Computed values

r²SCAN gives Cs2CaCd2Te4 (space group C2/m) a formation energy of -1.18 eV/atom. r²SCAN predicts that monoclinic ordered Sn₀.₈₇₅Ge₀.₁₂₅ (space group Cm, No. 8) has a formation energy of 0.04 eV/atom. PET-OMat-S (machine-learned potential) gives Pd2Au7 (space group P-31m) a formation energy of -0.07 eV/atom. PET-OMAD-S (machine-learned potential) gives hexagonal ZrAuCd₄ (space group P6/mmm, No. 191) a formation energy of -0.13 eV/atom. HSE predicts that cubic IrGa₂ (space group Fm3̄m, No. 225) has a formation energy of -0.48 eV/atom. HSE predicts that orthorhombic Ni₂AuCu (space group Cmmm, No. 65) (remark: doubtful) has a formation energy of -0.05 eV/atom. GGA-PBEsol predicts that tetragonal Cd₂SiO₄ (space group I4̄2d, No. 122) has a formation energy of -1.86 eV/atom. HSE predicts that tetragonal Sc₂PdCu₂ (space group I4/mmm, No. 139) has a formation energy of -0.57 eV/atom. rVV10 predicts that tetragonal Zr₄Ta₄AgAu₃ (space group I4mm, No. 107) (remark: doubtful: it includes the strain energy of another functional's geometry) has a formation energy of -0.24 eV/atom. HSE predicts that tetragonal Nb₂RuNi (space group P4/mmm, No. 123) has a formation energy of -0.18 eV/atom. MS1 gives orthorhombic Ca₃SnF₂ (space group Cmcm, No. 63) a formation energy of -2.29 eV/atom. LDA predicts that rhombohedral In₃AlAs₃Sb (space group R3m, No. 160) has a formation energy of -0.20 eV/atom. SCAN gives tetragonal AuHg₂AlS₄ (space group I4̄2m, No. 121) (remark: doubtful: it includes the strain energy of another functional's geometry) a formation energy of -0.44 eV/atom. rMS-RPBEl gives trigonal Rb₂PtC₂ (space group P3̄m1, No. 164) a formation energy of -0.06 eV/atom. rVV10 gives trigonal SnPt₂S₄Se₂ (space group P3m1, No. 156) a formation energy of -0.40 eV/atom. optB88-vdW gives cubic ZnNi₂Sb (space group Fm3̄m, No. 225) a formation energy of -0.07 eV/atom. vdW-DF-cx gives AgTlGeSe4 (space group I-4) (remark: doubtful: it includes the strain energy of another functional's geometry) a formation energy of -0.16 eV/atom. HSE predicts that orthorhombic TiAuZnGa (space group Pmmm, No. 47) has a formation energy of -0.35 eV/atom. PET-OMAD-S (machine-learned potential) gives trigonal TiTa₂CN₂ (space group P3̄m1, No. 164) a formation energy of -1.27 eV/atom. r²SCAN+rVV10 predicts that rhombohedral Ge₃BiGaTe₆ (space group R3m, No. 160) has a formation energy of -0.12 eV/atom. PET-OMat-S (machine-learned potential) gives hexagonal Ni₂Ir (space group P6̄m2, No. 187) a formation energy of 0.08 eV/atom. GGA-PBEsol predicts that NbAgCu4 (space group F-43m) has a formation energy of 0.08 eV/atom. r²SCAN gives LaZnSi (space group P4/nmm) a formation energy of -0.35 eV/atom. GGA-PBEsol predicts that tetragonal TaNb₂Rh₃ (space group P4/mmm, No. 123) has a formation energy of -0.45 eV/atom. HSE gives V2AuCu (space group P4mm) (remark: doubtful: it includes the strain energy of another functional's geometry) a formation energy of 0.05 eV/atom. LDA gives orthorhombic TiRuSi₂ (space group Pmn2₁, No. 31) (remark: doubtful: it includes the strain energy of another functional's geometry) a formation energy of -0.65 eV/atom. GAM gives triclinic PtTeCl₂ (space group P1̄, No. 2) (remark: doubtful: it includes the strain energy of another functional's geometry) a formation energy of -0.45 eV/atom. optB88-vdW gives orthorhombic CuPtAl₂ (space group Pmmm, No. 47) a formation energy of -0.59 eV/atom. SevenNet-0 (machine-learned potential) gives orthorhombic Na₂FeBr₄ (space group Cmmm, No. 65) a formation energy of -1.17 eV/atom. PET-OMAD-S (machine-learned potential) gives rhombohedral CsIrS₂ (space group R3m, No. 160) a formation energy of -0.75 eV/atom. GGA-PBEsol gives VNi2Zn (space group P4/mmm) a formation energy of -0.25 eV/atom. GGA-PBEsol gives NaZr2AsTe2 (space group R-3m) a formation energy of -1.08 eV/atom.